Simulation summary

Compound	Space group	Case	Functional	Remark	Surface energy per unit area [J m⁻²]
Sn7Ni7Ta6	R3	(3-2-12)-oriented surface, spin-paired calculation	r2SCAN	-	1.99
PdMn	P2_1/c	(012)-oriented surface	r2SCAN	-	1.48
silver gallium sulfide	R-3m	(10-17)-oriented surface	r2SCAN	perhaps lowered by a distortion	0.24
Ti7Hf	Im-3m	(321)-oriented surface	r2SCAN	perhaps lowered by a distortion	1.92
copper(I) hexafluoroarsenate	R-3	(0001)-oriented surface	r2SCAN	may be polar	0.19
Zn2CdTeSe2	Cc	(33-1)-oriented surface	r2SCAN+rVV10	-	0.46
IrTh3H4O4	Amm2	(311)-oriented surface	r2SCAN+rVV10	-	1.26
Hf3SiC2	P6_3/mmc	(20-21)-oriented surface	r2SCAN	-	2.21